Computed values

formula	symmetry	case	theory	remark	result
cubic ordered ZnSe$_{0.25}$S$_{0.75}$	P$\bar{4}$3m, no. 215	$\mathrm{Sn_{Se}}$ center, ordered compound, μ$_{i}$ set to the pure elements	HSE	not checked against measurements	defect formation enthalpy with the Fermi energy at midgap 4.81 eV; most stable charge state with the Fermi level at midgap 0.00 e; formation energy (charge +4, Fermi level at VBM) 0.99 eV; formation energy (charge +1, Fermi level at VBM) 3.33 eV; formation energy (charge 0, Fermi level at VBM) 4.81 eV; formation energy (charge -1, Fermi level at VBM) 6.90 eV
baddeleyite-type hafnium oxide	-	$\mathrm{Si_{Hf}}$–$\mathrm{Sc_{Hf}}$ pair, charge 0, spin 1/2, about C1 symmetry, nucleus: O with 1 O at 2.10 Å and 3 Hf at 2.10 to 2.16 Å, 2.1 Å from the atom with the most spin	DD-PBE0 on HSE06 geometries	a lower, rearranged state exists	a$_{iso}$(¹⁷O) -75.1 MHz; ¹⁷O anisotropic hfi parameter (A∥ − a)/2 -74.7 MHz; e²qQ/h for ¹⁷O -6.00 MHz; net spin within the atom's Voronoi cell 0.451 electrons
bare (110)-oriented molybdenum surface	-	O atom (in C11H10Co2O5; bonded to C, and to Mo of the surface; one of 2 alike) of the adsorbed product of the step CCTBA → CO* + C11H10Co2O5* (CCTBA dissociates at its Co-C bond), surface coverage 0.89 nm⁻²	PBEsol ΔSCF on r2SCAN+rVV10 geometries	its lab check passed, but had no case like this; the product may have lower forms	binding energy of the O 1s photoemission line (zero at the Fermi level, calibrated using one measured line) 531.05 eV
amorphous In-Ga-Zn-O (In:Ga:Zn = 3:2:1)	-	O atom (bonded to 4 In; 3.24 Å from the defect) at interstitial H (charge -1; as H on metal; nearest metals In at 1.8 Å, Zn at 2.1 Å, Ga at 2.7 Å, Zn at 3.1 Å and Ga at 3.5 Å)	r²SCAN	such values missed their lab check; a learned potential made the glass; usually not the lowest form at this charge	oxygen-17 quadrupolar coupling C_Q -1.73 MHz; EFG asymmetry parameter η 0.48
amorphous In-Zn oxide (In:Zn = 1:5)	-	Zn atom (neighbours O at 1.91, 1.93 and 2.02 Å; H at 1.71 Å; nearest metal Zn at 2.72 Å; 1.71 Å from the defect) at interstitial H (charge -1; as H on metal; nearest metals Zn at 1.7 Å, In at 1.9 Å, Zn at 2.7 Å, Zn at 2.8 Å and Zn at 3.0 Å)	HSE06 ΔSCF on r2SCAN geometries	not checked against measurements; a learned potential made the glass; usually not the lowest form at this charge; includes a lasting rearrangement of the glass; without the cell's charged background, about 0.2 eV higher per unit of positive charge	zinc 2p core-level binding energy minus its mean value in the film without defects 0.12 eV
amorphous In-Ga-Zn-O (In:Ga:Zn = 1:4:1)	-	Ga atom (bonded to 5 O; 3.77 Å from the defect) at an O vacancy (charge +2; the missing O was bonded to 2 Ga and 1 Zn; nearest metals Ga at 1.6 Å, Ga at 2.4 Å, Zn at 2.7 Å, Ga at 3.0 Å and Ga at 3.5 Å)	r²SCAN	such values missed their lab check; a learned potential made the glass; includes a lasting rearrangement of the glass	C_Q(⁷¹Ga) -11.7 MHz; EFG asymmetry parameter η 0.73
β-phase Si$_{3}$N$_{4}$ (0001) surface with areal densities of 6.0 NH$_{2}$/nm² and 6.0 NH/nm²	-	band of the antisymmetric Si-Cl stretch of Cl bonded to Si (one mode per cell) at the reacting site after the step N-H* + SiHCl3 → N-SiHCl2* + HCl, slab model with a cell area of 1.5 nm²	GGA-PBEsol	the product may have lower forms	average interatomic distance in the bonds that stretch 2.064 Å
sulfur-doped germanium (Fd-3m) with a substitutional dopant concentration of 6.8×10²⁰ cm⁻³ (1.56 at.%)	-	periodically doped with neutral impurities, r2SCAN cell parameters from before doping, excluding SOC, CB edge read at the L point	LAK on r2SCAN geometries	not checked against measurements; its carriers are neither clearly free nor bound	computed dopant-induced band-gap change ΔE$_{g}$ between host-derived band edges -0.023 eV